## Cs3RhF6 [C2/m]
HSE06 hybrid DFT results
ΔEf: -2.54 eV/atom

## Pt5Mn4 [No. 139]
r2SCAN meta-GGA results
ΔEf: -0.57 eV/atom

## Pt7CoSi2 [No. 139]
DFT-LDA results
ΔEf: -0.43 eV/atom

## SnCu2S2Te [No. 44]
SG4 results
ΔEf: -0.22 eV/atom

## Sn2GeC [No. 122]
r2SCAN meta-GGA results
ΔEf: 0.50 eV/atom

## LiGe2P3 [No. 9]
DFT (PBEsol) results
remark: doubtful: it relaxed to a cell whose proportions differ from the given one's by over 8%
ΔEf: -0.16 eV/atom

## NaBaLaBr6 [P3]
DFT (PBEsol) results
ΔEf: -2.15 eV/atom

## Cu2ScYO4 [No. 164]
r2SCAN meta-GGA results
ΔEf: -2.59 eV/atom

## W2Hf5 [No. 166]
OFR2 results
remark: doubtful: it includes the strain energy of another functional's geometry
ΔEf: 0.16 eV/atom

## LiCa2AgCl6 [R3]
HSE06 hybrid DFT results
ΔEf: -2.02 eV/atom

## WTi4N5 [No. 139]
DFT (PBEsol) results
ΔEf: -1.58 eV/atom

## Co4Pt3Ge4 [No. 156]
PET-OMat-S (machine-learned potential) results
ΔEf: -0.19 eV/atom

## YLa5As6 [No. 12]
MS-PBEl results
remark: doubtful: it includes the strain energy of another functional's geometry
ΔEf: -1.63 eV/atom

## GaInAl2Se2S2 [No. 8], Cm order with 67% unlike pairs
vdW-DF-C09 results
remark: doubtful: it includes the strain energy of another functional's geometry
ΔEf: -0.69 eV/atom

## Ga2V5C3 [No. 166]
r2SCAN meta-GGA results
ΔEf: -0.63 eV/atom

## HgCd4S2Te3 [No. 8]
PBEsol+D3 results
remark: doubtful: it includes the strain energy of another functional's geometry
ΔEf: -0.37 eV/atom

## BiCuLi2S4 [No. 7]
PET-MAD-S 1.6 (machine-learned potential) results
ΔEf: -0.69 eV/atom

## AlAuPtY3Mg3 [No. 174]
BEEF-vdW results
ΔEf: -0.63 eV/atom

## IrSnTe4 [P2/m]
HSE06 hybrid DFT results
remark: doubtful: it includes the strain energy of another functional's geometry
ΔEf: -0.30 eV/atom

## WAs2 [No. 205]
r2SCAN meta-GGA results
ΔEf: 0.57 eV/atom

## Ni5Mn [No. 189]
DFT (PBEsol) results
ΔEf: -0.02 eV/atom

## Au3PdNaC6N6 [No. 149]
r2SCAN meta-GGA results
ΔEf: 0.28 eV/atom

## V2MgO4 [No. 160]
SCAN+rVV10 results
remark: not the ground state; doubtful: it includes the strain energy of another functional's geometry
ΔEf: -2.82 eV/atom

## Sn2RuNiLa [No. 129]
vdW-DF results
remark: doubtful: it includes the strain energy of another functional's geometry
ΔEf: -0.35 eV/atom